Calculated properties

[LAK on r2SCAN geometries] amorphous Ga-Zn mixed oxide with a molar Ga-to-Zn ratio of 5:1, O atom (neighbours Ga at 1.83 Å (which has 4 O), Ga at 1.91 Å (4 O), Zn at 1.99 Å (4 O); 2.49 Å from the defect) at interstitial H (charge -1; as H on metal; nearest metals Ga at 1.6 Å, Ga at 2.3 Å, Ga at 2.8 Å, Ga at 2.9 Å and Zn at 3.0 Å) (remark: such values missed their lab check; a learned potential made the glass; usually not the lowest form at this charge): C_Q (e²qQ/h) of ¹⁷O = 5.71 MHz, ηQ = 0.76
[r2SCAN] amorphous In-Zn mixed oxide with a molar In-to-Zn ratio of 1:3, In atom (neighbours O at 2.05, 2.13, 2.22, 2.23, 2.28 and 2.44 Å; nearest metal In at 3.20 Å; 2.62 Å from the defect) at interstitial H (charge +1; as a hydroxyl; nearest metals Zn at 2.4 Å, In at 2.5 Å, Zn at 2.5 Å, In at 2.6 Å and Zn at 3.0 Å) (remark: such values missed their lab check, which had only other elements; a learned potential made the glass): ¹¹⁵In quadrupolar coupling constant C_Q = 272 MHz, ηQ = 0.69
[r2SCAN on HSE06 geometries] zinc-blende GaAs in F-43m, Sn on Ga's site next to a vacancy of Ga, charge -1, spin 1/2, about C1 symmetry, nucleus: Sn with 4 As at 2.58 to 2.61 Å, part of the defect, 4.6 Å from the atom with the most spin (remark: probably depends on the cell's size; sensitive to the k-mesh; rough, as it's sensitive to the k-mesh; the isotropic part lacks core polarization): isotropic component of the tin-119 hyperfine tensor = 3.44 MHz, anisotropic ¹¹⁹Sn hyperfine coupling constant b (A∥ = a + 2b) = -1.10 MHz
[r2SCAN with HSE06 band edges] bixbyite Y2O3, ruthenium-on-yttrium substitution (Ru_Y), at the 8a Wyckoff position, CN = 6 (O), d_avg = 2.28 Å, growth conditions most favourable for incorporation, Δμ(Ru) = 0 eV, Δμ(Y) = -6.74 eV, zero = pure element (remark: not checked against measurements): E_f(q = +2, EF = E_VBM) = -3.54 eV, E_f(q = +1, EF = E_VBM) = -1.41 eV, E_f(q = 0, EF = E_VBM) = 1.65 eV, E_f(q = -1, EF = E_VBM) = 5.53 eV, E_f(q = -2, EF = E_VBM) = 10.75 eV, E_f(q = -3, EF = E_VBM) = 15.83 eV
[r2SCAN+rVV10] substitutional Co on a Si site at the C54 TiSi2(001)/bilayer graphene coincidence interface, solute density 1 per 0.59 nm², commensurate at 1:4 surface cells, rotated through 0.1°, graphene lattice strained by -2.8% and -3.4%, axes labelled so a < b < c (remark: not checked against measurements; an idealized interface, with no sites tried inside the graphene; the fracture surfaces are metastable): substitutional-solute segregation energy to the TiSi2 fracture surface from bulk TiSi2 (negative for favorable segregation) = -2.25 eV
[PBE0-D3(BJ) on r2SCAN+rVV10 geometries] amorphous-phase WO3, reaction W-O + H2S → W-SH + H-O of one molecule with one W-O bond, one bond chosen as representative, 2.02 Å long, coordination 5 O at the attacked W and 2 W at the leaving O, angle at that O 170° (remark: barely checked against measurements; a learned potential made the glass; its cells are open ones, with large voids; probably about 0.2 eV too low, to judge by coupled cluster on molecules; the search is unsure in glasses with a metal; the attacked bond doesn't fully break): barrier height ΔE‡ relative to the infinitely separated molecule and glass = 0.36 eV
[HSE06] 4H-SiC in P63mc, No. 186, arsenic–chlorine defect pair (As_Si–Cl_C), ground-state configuration in each charge state (remark: not checked against measurements): Ω_rel for q = +2 with EF at the valence-band maximum = 14.7 Å^3, relaxation volume at charge +2, Fermi level at the bottom of the conduction band = 15.5 Å^3, dE_f/dε_∥ ((001) biaxial strain, tension positive, charge state +2, EF = E_VBM) = -467 meV/%, strain derivative of the defect formation energy for uniaxial stress along [100] (tensile strain positive), charge state +2, EF at the VBM, minimum over defect orientations = -194 meV/%, maximum strain derivative of the defect formation energy over orientations, uniaxial tension along [100], charge state +2, Fermi level at the VBM = -165 meV/%
[r2SCAN + Landauer transport] Ta at the Σ9 (114)[1-10] symmetric tilt grain boundary in fcc Cu, substituting for Cu, 3.69 solute atoms per nm² (remark: this method missed its lab check on pure metals' clean boundaries; a lower structure may exist; may not be converged): excess specific resistance relative to the clean boundary = 0.392 fΩ m², RA = 0.509 fΩ m², mean reflection coefficient for electrons = 36.6 %, area-normalised Landauer conductance, G/A = 0.7180 ×10¹⁵ S/m²
[r2SCAN+rVV10//rev-vdW-DF2] HCOOH(ads) → COOH(ads) + H(ads) on Ru(0001) with 1.3 nm⁻² of preadsorbed 1,5-cyclooctadiene, 1.59 nm² cell, cod: 1,5-cyclooctadiene (remark: the same calculation in rev-vdW-DF2 missed its lab check on clean surfaces' barriers; any barrier to entering the layer is left out): ETS − E(gas-phase reactant) = -0.79 eV
[optB88-vdW//rev-vdW-DF2] SiHCl2 adsorbed on the silicon-terminated (112) face of tetragonal WSi2 already covered with 6.4 bromine atoms per square nanometer, slab area 1.24 × 10⁻¹⁴ cm² per cell (remark: the same calculation in rev-vdW-DF2 missed its lab check on clean surfaces; the surface itself rearranges; the layer rearranges into a higher form than its reference, and a lower one may exist; an adsorbed state may be short-lived; the layer has a lower arrangement that the search missed): change in adsorbate binding energy from the clean surface (positive = weakened, negative = strengthened) = 1.13 eV
[r2SCAN-D4/SMD//B3LYP-D4] the aqueous cleavage of the Si-O bond of Si-OH at a bridgehead of the cage Si(OSiH2O)3SiH (a cluster model of SiO2) by OH⁻, 3 further explicit waters, etchant at 1 mol/L, associative path (remark: this method missed its lab check): G(reactant complex) − G(separated reactants) at 25 °C = -19.2 kJ/mol, ΔG‡(TS1) vs. separated reactants (Si–O formation + H transfer, 25 °C) = 43.5 kJ/mol, Gibbs free energy change for forming the intermediate adduct from the separated reactants at 25 °C = 2.7 kJ/mol, Gibbs free energy change ΔG on going from the separated reactants to the second TS (Si–O scission) at 25 °C = 46.5 kJ/mol, ΔG of the product complex vs. separated reactants (25 °C) = -19.9 kJ/mol
[ωB97M-V//ωB97X-D3(BJ)] reactant complex of the gas-phase silylation MoH2Cp2 + Si2Cl6 → MoH(SiCl3)Cp2 + SiHCl3, S = 0 (remark: not checked against measurements): enthalpy at 298 K with respect to the infinitely separated reactants = -24.1 kJ/mol
[RPBE//r2SCAN+rVV10] α-cristobalite SiO2(101) surface with 4.9 single silanol groups/nm², reaction O-AlMe2* + Me2NNH2 → O-AlMe(NHNMe2)* + CH4 (co-reactant's ligand exchange; following O-H* + AlMe3 → O-AlMe2* + CH4; the grafted Al is bonded to one O and one OH of the surface), simulation box cross-sectional area: 1.63 nm2 (remark: not checked against measurements; includes a rearrangement of the surface): pre-reaction adsorption energy (negative = energetically favorable) = -0.53 eV
[r2SCAN] hexagonal B2 Zr1 in P6/mmm, No. 191, vacancy-mediated bismuth diffusion, Zr-site substitutional–vacancy pair, vacancy also on the Zr site (remark: this method missed its lab check; may not be converged with the cell's size; an upper bound): Q at fixed vacancy concentration = 4.75 eV
[HISS + transition-state theory with r2SCAN prefactors] oxygen vacancy (V_O) in amorphous indium gallium oxide with In:Ga = 1:2, simulation cell of 180 atoms, sample ID 4 (remark: a learned potential made the glass; not checked against measurements; corrected for the glass's own relaxation): log D (base 10, D in cm²/s) for the +2 charge state at 100 °C = -24.1, log D (base 10, D in cm²/s) for the +2 charge state at 200 °C = -19.3, log D (base 10, D in cm²/s) for the +2 charge state at 300 °C = -16.2, log D (base 10, D in cm²/s) for the +2 charge state at 400 °C = -13.9
[ωB97M-V/SMD//B3LYP-D4] aqueous H2O2 oxidation of the Si–H bond in the SiGe model cluster Si(GeH3)(SiH3)2–H, 3 more waters included explicitly, 1 mol dm⁻³ etchant, oxidation proceeds stepwise (remark: this method missed its lab check): contribution of the gas-phase electronic energy to Δ‡G at T = 25 °C = 74.4 kJ/mol, solvation part of ΔG_act (continuum model, T = 25 °C) = 29.0 kJ/mol, contribution of the zero-point energy change to the free energy of activation at 25 °C = -6.4 kJ/mol, finite-temperature enthalpy correction to the Gibbs free energy barrier (without ZPVE) at 25 °C = 2.6 kJ/mol, −TΔS‡ at 25 °C = 46.1 kJ/mol
[r2SCAN] amorphous 2:1:2 indium-gallium-zinc oxide, O atom (bonded to 2 In and 1 Zn; 3.40 Å from the defect) at an O vacancy with one H 3.5 Å away (charge -1; as H on metal; the missing O was bonded to 1 In, 1 Ga and 1 Zn; the metals nearest to the vacant site are Zn at 1.7 Å, In at 1.9 Å, In at 2.4 Å, Zn at 3.3 Å and In at 3.4 Å) (remark: such values missed their lab check; a learned potential made the glass; it may ionize in a larger cell; metals trap two of the electrons, and in HSE06 such forms are almost never as stable as charge +1): C_Q (e²qQ/h) of ¹⁷O = 5.34 MHz, ηQ = 0.37
[r2SCAN molecular dynamics] initially bare W(110), then modified (added H: 10.6 per nm²), recoil ejection of WH from the surface, kick along the outward normal to the group WH as a whole with ligands that it shared with its neighbours, which has 10 W-W, 2 W-H and 2 H-W bonds to the surface and whose W lies 1.06 Å below the highest atom, 0.85 nm² cell at 0 K, one trajectory after a recoil of 11.46 eV, the departing fragment being the kicked atoms with any ligands that hung on them, less any that have broken away: E⊥ of the departing fragment at 16.19 fs = 9.94 eV, E⊥ of the departing fragment at 31.59 fs = 8.06 eV, E⊥ of the departing fragment at 50.38 fs = 6.33 eV, E⊥ of the departing fragment at 70.54 fs = 4.47 eV, E⊥ of the departing fragment at 96.57 fs = 2.92 eV, E⊥ of the departing fragment at 129.9 fs = 1.73 eV
[PBEsol on HSE06 geometries] amorphous SiO2 on amorphous InGaZnO4, O vacancy with added F (charge +1; 5.7 Å into the amorphous SiO2 from the interface; nearest its centre are F at 0.2 Å, Si at 1.6 Å and O at 2.5 Å) in a stack (remark: atoms' shifts narrowly missed their lab check; one small model of the interface): defect-induced initial-state O 1s core-level shift for one atom 3.9 Å from the defect center = 0.16 eV, defect-induced initial-state O 1s core-level shift for one atom 4.0 Å from the defect center = -0.01 eV, defect-induced initial-state Si 2p core-level shift for one atom 4.0 Å from the defect center = 0.20 eV, defect-induced initial-state Si 2p core-level shift for one atom 4.1 Å from the defect center = 0.10 eV, defect-induced initial-state O 1s core-level shift for one atom 4.2 Å from the defect center = 0.09 eV, defect-induced initial-state Si 2p core-level shift for one atom 4.3 Å from the defect center = 0.05 eV
[transition-state theory on r2SCAN+rVV10 with PBEsol's prefactor] a single Mo adatom at a close-packed step of V(110) (remark: this method missed its lab check on barriers; the adatom is metastable, as it's lower once it enters or rearranges the surface): rate constant k(25 °C) per path for terrace hops = 7.4e+08 s⁻¹, rate constant k(100 °C) per path for terrace hops = 3.6e+09 s⁻¹, rate constant k(250 °C) per path for terrace hops = 2.2e+10 s⁻¹, rate constant k(400 °C) per path for terrace hops = 5.9e+10 s⁻¹
[PBE0-D3(BJ) on r2SCAN+rVV10 geometries] amorphous Si40O70 (SiOₓ, x = 1.75), reaction Si-O + H2 → Si-H + H-O of one molecule with one Si-O bond, single 1.65 Å Si-O bond singled out for a low TS, attacked Si center bearing 2 O and 2 Si, outgoing O attached to 2 Si with its other bond 146° from the one that breaks (remark: the glass is a bond-switching model): calculated gamma-point energy gap of the simulation cell before exposure to the molecule = 6.37 eV, calculated Γ-point electronic gap of the cell in the initial state (molecule in place, not yet reacted) = 6.37 eV, calculated HOMO–LUMO gap of the transition-state cell at Γ = 6.48 eV, calculated Eg(Γ) of the product cell = 6.89 eV
[ωB97M-V/SMD//B3LYP-D4] Ge–Si oxidation reaction between HO2⁻ and the GeH(OH)2–SiH3 molecular cluster model of SiGe in aqueous solution, 3 more waters included explicitly, 1 mol dm⁻³ etchant, oxidation proceeds stepwise (remark: this method missed its lab check; the change with temperature is unreliable; ωB97M-V's barriers for Ge and SiGe are far above those from measured etch rates): ΔG‡ at 80 °C (maximum rise in G from the reactants or any prior on- or off-path minimum) = 46.1 kJ/mol, log10 of the reaction rate per bond in 1/s from the Eyring equation at 80 °C with 1 M etchant = 6.0
[r2SCAN+rVV10] CoCp2 adsorbed on amorphous Al2O3 with 7.2 F per nm², not dissociated, surface concentration 0.90E14 cm-2 (remark: not checked against measurements; one small patch, and a learned potential made the glass; the surface is metastable, as it has a lower form): adsorption energy, negative when adsorption is favourable = -1.31 eV
[PBEsol at r2SCAN's lattice] rutile (TiO2), aluminum–hydrogen defect pair (Al_Ti–H_i), q = 0, point group C1 (remark: the perfect host has unstable modes in r2SCAN): H-O bond distance at the defect site = 0.993 angstrom, H···O distance from the defect H atom to the nearest acceptor it points toward = 2.093 angstrom, interatomic distance d_Al–O from the defect Al, averaged over 6 adjacent O atoms = 1.926 angstrom